## MoNi2 in I4/mmm, (001) surface, 21.5 Å film
vdW-DF3-opt1 results
specific surface energy: 2.53 J/m2

## (100) TiAlN surface in I-4m2, 4.2 Å film
DFT-PBEsol results
specific surface energy: 1.29 J/m2